Calculated properties

Calculations on the Ge_N defect in wurtzite gallium nitride (P63mc) (charge +1, spin 1, about C3v symmetry, nucleus: Ga with 4 N at 1.96 Å, 3.31 Å from the atom with the most spin) with HSE06 yield a C_Q(⁶⁹Ga) of 1.01 MHz, an electric field gradient asymmetry parameter of 0.00, a site spin magnetisation (Voronoi-cell integration) of -0.003 electrons, a s contribution to the site's PAW-sphere spin magnetisation of -0.001 electrons and a N_p↑ − N_p↓ in the atom's PAW sphere of 0.001 electrons.
Calculations on the Va_Ga defect in monoclinic gallium(III) oxide (charge 0, spin 1/2, on the Ga site with 4 O at a mean 1.84 Å, about C1 symmetry, nucleus: Ga with 4 O at 1.83 to 1.85 Å, 3.98 Å from the atom with the most spin) with DD-PBE0 on HSE06 geometries (remark: this charge is never the stable one) yield a C_Q(⁶⁹Ga) of 16.3 MHz and a site spin magnetisation (Voronoi-cell integration) of 0.001 electrons.